Computed values

Formula  Space group  Method  Volume [Å³/atom]
orthorhombic V₃Ru₃Ir₂  Pmmm  r²SCAN  14
tetragonal Sr₈Sc  I4/mmm  r²SCAN  52
monoclinic K₂BiHgO₄  C2  r²SCAN  18
NaTlCa2I6  R3  r2SCAN+rVV10  41